## Zr(0001)/KMgF<sub>3</sub>(110) interface
r2SCAN+rVV10 results
remark: this method failed a lab check: a work of adhesion's change between two substrates
work of separation: 0.990 J m⁻²
work of adhesion (capped at twice the metal surface energy): 0.990 J m⁻²
contact angle (CA): 119 °

## In<sub>0.1875</sub>Ga<sub>0.8125</sub>As<sub>0.6875</sub>Sb<sub>0.3125</sub>/Al<sub>0.5</sub>Ga<sub>0.5</sub>As<sub>0.5</sub>Sb<sub>0.5</sub> heterojunction, pseudomorphic on InP(001)
HSE06 + SOC results
electron barrier from the first layer into the second layer: 0.753 eV
hole barrier from the first layer into the second layer: 0.140 eV
calculated bandgap of the first layer: 0.569 eV
calculated bandgap of the second layer: 1.46 eV

## I4/mmm Ba<sub>2</sub>ZrO<sub>4</sub>(001)/Fm-3m SrS(100) heterostructure
r2SCAN+rVV10 with HSE06 band edges results
hole barrier from the film into the substrate: -1.36 eV
electron barrier from the substrate into the film: -0.165 eV

## In0.1875Ga0.8125Sb/In0.0625Al0.9375As0.1875Sb0.8125 on GaSb(001)
HSE06 + SOC results
electron barrier from the first layer into the second layer: 0.439 eV
hole barrier from the first layer into the second layer: 0.587 eV
calculated bandgap of the first layer: 0.425 eV
calculated bandgap of the second layer: 1.45 eV

## F-43m CuI(100)/P-4m2 AlInP<sub>2</sub>(100) [zincblende (110)] heterostructure
r2SCAN+rVV10 with HSE06 band edges results
hole barrier from the film into the substrate: 0.675 eV
electron barrier from the substrate into the film: 1.04 eV

## Pm-3m ScPt3(100) on Fm-3m RbH(100)
r2SCAN+rVV10 results
remark: this method failed a lab check: work of separation
work of separation: 1.22 J m⁻²

## P4/mbm V<sub>3</sub>B<sub>2</sub>(100) contact to P4<sub>2</sub>/mnm ZnF<sub>2</sub>(101)
r2SCAN+rVV10 with HSE06 band edges results
remark: this method failed a lab check: a barrier's change between two metals on one substrate
n-type SBH: 1.06 eV
p-type SBH: 5.09 eV

## Fm-3m NaCl(100)/Fm-3m MgO(100)
r2SCAN+rVV10 results
work of separation: 0.275 J m⁻²
shortest distance across the interface: 3.03 Å
interface dipole Δ: 0.272 eV

## Ni<sub>2</sub>Ta<sub>4</sub>O (Fd-3m, No. 227), partner: Mg(0001)
r2SCAN+rVV10 results
work of adhesion to Mg(0001) (r2SCAN+rVV10): 3.42 J m⁻²

## P6/mmm Li<sub>3</sub>N(10-10)/R-3m KPrO<sub>2</sub>(10-14)
r2SCAN+rVV10 results
work of separation: 1.21 J m⁻²
shortest distance across the interface: 1.86 Å
interface dipole Δ: 0.221 eV

## monolayer CdI<sub>2</sub> stacked on monolayer Bi<sub>2</sub>Te<sub>2</sub>S
r2SCAN+rVV10 with HSE06 band edges results
electron barrier from the bottom layer into the top layer: 1.35 eV

## In<sub>0.3125</sub>Ga<sub>0.6875</sub>As<sub>0.125</sub>Sb<sub>0.875</sub>/AlAs<sub>1−x</sub>Sb<sub>x</sub> (x = 0.875) heterojunction, pseudomorphic on GaSb(001)
HSE06 + SOC results
electron barrier from the first layer into the second layer: 0.680 eV
hole barrier from the first layer into the second layer: 0.495 eV
calculated bandgap of the first layer: 0.333 eV
calculated bandgap of the second layer: 1.51 eV

## Bi on Ge(111)
r2SCAN with HSE06 band edges results
n-type SBH: 0.628 eV
p-type SBH: 0.0250 eV

## Cu contact on InAs(001)
DFT-r2SCAN results
interface energy per unit area: 1.03 J m⁻²

## BiRu on an amorphous Al<sub>2</sub>O<sub>3</sub> substrate
DFT-r2SCAN results
remark: a learned potential made the glass
Φ<sub>m</sub>,vac (separated metal slab): 4.00 eV
unrelaxed work of separation: 0.128 J m⁻²

## YHSe (P6<sub>3</sub>/mmc, No. 194)
DFT-HSE06 results
calculated direct gap E<sub>g</sub>^dir: 2.73 eV
calculated SOC-corrected band gap: 2.68 eV